DFT results

We ran r2SCAN, with independent particles on TaSe2 (R-3m) (gap: HSE06, wavelength: 248, period: 100, width: 30, height: 150) and found that its film's refractive index n at 248 nm is 3.16 and its film's extinction coefficient k at 248 nm is 1.49.
We ran r2SCAN with the gap of G0W0 from r2SCAN, with independent particles on SrAg2SiSe4 (No. 23) (gap: G0W0, wavelength: 248, period: 100, width: 30, height: 150) and found that its film's refractive index n at 248 nm is 3.06 and its film's extinction coefficient k at 248 nm is 1.45.
When Li2LuCu2Te4 (No. 164) (gap: HSE06, wavelength: 248, period: 100, width: 30, height: 150) is calculated with r2SCAN, with independent particles, the film's refractive index n at 248 nm is 2.78 and the film's extinction coefficient k at 248 nm is 2.03.
We ran PBEsol with the gap of HSE06, with independent particles on Zn2HfTiN4 (Cc) (gap: HSE06, wavelength: 248, period: 100, width: 30, height: 150) and found that its film's refractive index n at 248 nm is 3.10 and its film's extinction coefficient k at 248 nm is 1.84.
We ran r2SCAN+rVV10, with independent particles on ordered LiIn0.125Ga0.875Te2 (No. 81) (gap: own, wavelength: 248, period: 100, width: 30, height: 150) and found that its film's refractive index n at 248 nm is 2.69 and its film's extinction coefficient k at 248 nm is 1.82.
We ran r2SCAN+rVV10, with independent particles on Hf4SbN4Br2 (No. 166) (gap: HSE06, wavelength: 248, period: 100, width: 30, height: 150) and found that its film's refractive index n at 248 nm is 2.70 and its film's extinction coefficient k at 248 nm is 1.44.
When cubic perovskite BaTiO3 (gap: own, wavelength: 248, period: 100, width: 30, height: 150) is calculated with r2SCAN with the gap of VASP's r2SCAN, with independent particles, the film's refractive index n at 248 nm is 1.75 and the film's extinction coefficient k at 248 nm is 1.52.
We ran r2SCAN with the gap of HSE06, with independent particles on PbO (No. 129) (gap: HSE06, wavelength: 248, period: 100, width: 30, height: 225) and found that its film's refractive index n at 248 nm is 2.92 and its film's extinction coefficient k at 248 nm is 2.05.
We ran r2SCAN with the gap of HSE06, with independent particles on LiCdZnInTe4 (No. 82) (gap: HSE06, wavelength: 248, period: 100, width: 30, height: 150) and found that its film's refractive index n at 248 nm is 2.82 and its film's extinction coefficient k at 248 nm is 1.85.
We ran r2SCAN with the gap of HSE06, with independent particles on tetragonal BiOI (No. 129) (gap: HSE06, wavelength: 248, period: 100, width: 30, height: 150) and found that its film's refractive index n at 248 nm is 3.46 and its film's extinction coefficient k at 248 nm is 1.77.
We ran r2SCAN, with independent particles on ScHfAu2 (No. 225) (gap: HSE06, wavelength: 248, period: 100, width: 30, height: 150) and found that its film's refractive index n at 248 nm is 2.49 and its film's extinction coefficient k at 248 nm is 1.67.
When Mo2IrB3 (Cmcm) (gap: HSE06, wavelength: 248, period: 100, width: 30, height: 150) is calculated with r2SCAN+rVV10, with independent particles, the film's refractive index n at 248 nm is 3.01 and the film's extinction coefficient k at 248 nm is 2.35.